First-principles data

- Lu2PN2 in I4/mmm: PBEsol lowest optical phonon frequency at Γ (imaginary shown as negative) 76.59 cm-1
- rhombohedral AgF2H in R-3m: PBEsol lowest optical phonon frequency at Γ (imaginary shown as negative) 106.4 cm-1, average high-frequency dielectric constant 2.477, static refractive index n(0) averaged over directions 1.574
- RbScHf2O6 in P4/mmm: MACE-MPA-0 (machine-learned potential) lowest optical phonon frequency at Γ (imaginary shown as negative) -168.8 cm-1
- orthorhombic W2Si3C5 in Imm2: MACE-MPA-0 (machine-learned potential) lowest optical phonon frequency at Γ (imaginary shown as negative) 79.71 cm-1
- monoclinic Sc4ZrS in C2/c: MACE-MPA-0 (machine-learned potential) lowest optical phonon frequency at Γ (imaginary shown as negative) 56.74 cm-1
- tetragonal GeBi2Te4 in I-4m2: PBEsol lowest optical phonon frequency at Γ (imaginary shown as negative) -73.74 cm-1
- orthorhombic TaPt in Pmma: BEEF-vdW lowest optical phonon frequency at Γ (imaginary shown as negative) 60.07 cm-1
- cubic MnCoPtAl in F-43m: SevenNet-l3i5 (machine-learned potential) lowest optical phonon frequency at Γ (imaginary shown as negative) 53.20 cm-1
- trigonal Ru7RhNi2 in P3m1: PET-OMat-S (machine-learned potential) lowest optical phonon frequency at Γ (imaginary shown as negative) 47.32 cm-1
- tetragonal Hf3VCo4 in P4/mmm: MACE-MPA-0 (machine-learned potential) lowest optical phonon frequency at Γ (imaginary shown as negative) 48.15 cm-1
- LaFeGa5 in P4/mmm: PET-OMat-S (machine-learned potential) (remark: not the ground state) lowest optical phonon frequency at Γ (imaginary shown as negative) 53.33 cm-1
- tetragonal IrCu3Al4 in P4/mmm: MACE-MPA-0 (machine-learned potential) lowest optical phonon frequency at Γ (imaginary shown as negative) 74.09 cm-1
- tetragonal ScAsSb in P4/nmm: SevenNet-0 (machine-learned potential) lowest optical phonon frequency at Γ (imaginary shown as negative) -64.63 cm-1
- tetragonal MnPt3Ni4 in P4/mmm: LDA (remark: not the ground state; doubtful: the cell isn't fully relaxed) lowest optical phonon frequency at Γ (imaginary shown as negative) 65.19 cm-1
- cubic Ca8Pd in Fm-3m: LDA lowest optical phonon frequency at Γ (imaginary shown as negative) 65.82 cm-1
- tetragonal Mg4Ga2N in I41/amd: PET-MAD-S 1.6 (machine-learned potential) lowest optical phonon frequency at Γ (imaginary shown as negative) 82.44 cm-1
- tetragonal BaLaFe2O6 in P4/mmm: PET-OMat-S (machine-learned potential) lowest optical phonon frequency at Γ (imaginary shown as negative) 59.60 cm-1
- rhombohedral Sc2InTe in R-3m: HSEsol lowest optical phonon frequency at Γ (imaginary shown as negative) 105.5 cm-1
- tetragonal Y2Zn2Tl in P4/mbm: PBEsol lowest optical phonon frequency at Γ (imaginary shown as negative) 37.88 cm-1
- NiCuSn2 in P21/m: PET-OMat-S (machine-learned potential) lowest optical phonon frequency at Γ (imaginary shown as negative) 56.79 cm-1
- monoclinic Pt2NiCu3 in C2/m: EAM (force field) lowest optical phonon frequency at Γ (imaginary shown as negative) 80.55 cm-1
- Cu2STe in R3m: SevenNet-l3i5 (machine-learned potential) lowest optical phonon frequency at Γ (imaginary shown as negative) 21.24 cm-1
- YInMn2O7 in Imma: PET-OMat-S (machine-learned potential) lowest optical phonon frequency at Γ (imaginary shown as negative) 46.67 cm-1
- monoclinic TaVSi3C5 in Cm: SevenNet-l3i5 (machine-learned potential) lowest optical phonon frequency at Γ (imaginary shown as negative) 99.27 cm-1